Computed values

HSE gives TbH3 (terbium trihydride) (Pm-3n) (remark: 4f levels left out) a calculated band gap of 0.35 eV.

r2SCAN+rVV10 gives NbP2Se7 (F222) a calculated band gap of 0.72 eV.